First-principles data

revTPSS predicts that Pd6AlBBi (P-6, #174) (uniaxial [0001] strain of -3.6%, laterally clamped) has a mean density of states in a window of roughly ±0.2 eV centred on E_F of 0.312 states/eV per atom. WC gives ordered Hf0.5Ti0.5Si (P2_1/m, #11) (+2.4% biaxial strain parallel to (001), zero out-of-plane strain) a mean density of states in a window of roughly ±0.2 eV centred on E_F of 0.299 states/eV per atom. PBEsol gives ordered Pt2Ge0.5Si0.5 (P-6m2, #187) (6 GPa) a mean density of states in a window of roughly ±0.2 eV centred on E_F of 0.481 states/eV per atom. PBE predicts that PdNi3Si4 (Pm, #6) (under biaxial strain of +2% in the (100) plane) has a mean density of states in a window of roughly ±0.2 eV centred on E_F of 0.336 states/eV per atom and an average in-plane stress (σ_xx + σ_yy)/2 (tensile > 0) of 4.317 GPa. PBEsol predicts that Nb2Si3C5 (R3m, #160) (+1% [0001] uniaxial strain) has a mean density of states in a window of roughly ±0.2 eV centred on E_F of 0.394 states/eV per atom, a strain energy of 1.227 meV per atom and a tension-positive uniaxial stress of 3.282 GPa. PBEsol predicts that calcite-type VBO3 (R-3c, #167) (under biaxial strain of -2.4% in the (0001) plane) has a mean density of states in a window of roughly ±0.2 eV centred on E_F of 0.386 states/eV per atom, an electron spin polarization in an energy window around E_F of 100 %, a largest atomic spin magnetic moment of 1.533 Bohr magnetons and an average in-plane stress (σ_xx + σ_yy)/2 (tensile > 0) of -10.37 GPa. LDA predicts that La2AuCoSb4 (P-4m2, #115) (+1.5% biaxial strain parallel to (001), zero out-of-plane strain) has a mean density of states in a window of roughly ±0.2 eV centred on E_F of 0.768 states/eV per atom, an electron spin polarization in an energy window around E_F of -41.81 %, a largest atomic spin magnetic moment of 1.238 Bohr magnetons and an average in-plane stress (σ_xx + σ_yy)/2 (tensile > 0) of 2.538 GPa. LDA predicts that Pb3Si2C3 (P3m1, #156) has a mean density of states in a window of roughly ±0.2 eV centred on E_F of 0.160 states/eV per atom. PBEsol predicts that Pb2TiMoO6 (I4/m, #87) has a mean density of states in a window of roughly ±0.2 eV centred on E_F of 0.389 states/eV per atom. LDA predicts that SnPbGe2 (P-4m2, #115) (uniaxial [100] strain of +1.5%, laterally clamped) has a mean density of states in a window of roughly ±0.2 eV centred on E_F of 0.072 states/eV per atom, a strain energy of 1.785 meV per atom and a tension-positive uniaxial stress of 1.345 GPa. r2SCAN+rVV10 gives InBP2 (P-3m1, #164) (with the lattice vectors of ScBP2) a mean density of states in a window of roughly ±0.2 eV centred on E_F of 0.332 states/eV per atom. PBE predicts that VNiF (R3m, #160) (under biaxial strain of -2.25% in the (0001) plane) has a mean density of states in a window of roughly ±0.2 eV centred on E_F of 0.921 states/eV per atom, a Fermi-surface average of v_F of 2.750 10⁵ m/s, a strain energy of 12.29 meV per atom and an average in-plane stress (σ_xx + σ_yy)/2 (tensile > 0) of -7.736 GPa.